Computed values

According to RPBE//r²SCAN+rVV10, the reaction O-SiH2(NEt2)* + H → O-SiH2(NEtCHMe)* + H2 (hydrogen abstraction by a radical; following O-H* + SiH2(NEt2)2 → O-SiH2(NEt2)* + HNEt2; the grafted Si is bonded to one O of the surface) on OH-terminated α-cristobalite SiO<sub>2</sub>(101) with 4.9 OH nm⁻² as single silanols (1.63 nm² supercell) (remark: not checked against measurements; no other adsorption site was searched) has an adsorption energy E<sub>ads</sub> of the reactant (negative = exothermic) of 0.10 eV.
At the r²SCAN+rVV10 level, the reaction Si2H6(g) → SiH3* + SiH3* (dissociative adsorption) at two neighbouring rebonded atoms at a step's foot (bare Si and bare Si) on Si(001)-(2×1):H surface with SB steps of the rebonded type, bare only at the reaction site (4.73 nm² surface cell) (remark: not checked against measurements) shows an E<sub>ads</sub> before reaction (negative = bound) of -0.39 eV and an energy change on going from the separated reactants to the product of -2.73 eV.
At the RPBE//r²SCAN+rVV10 level, the reaction GeCl4(g) → GeCl3* + Cl* (dissociative adsorption) at neighbouring atoms of two dimers in one row (bare Ge and bare Ge) on otherwise H-covered Si(001)-2×1 (2.36 nm² cell) (remark: not checked against measurements) shows an E<sub>ads</sub> before reaction (negative = bound) of 0.22 eV and an energy change on going from the separated reactants to the product of -1.70 eV.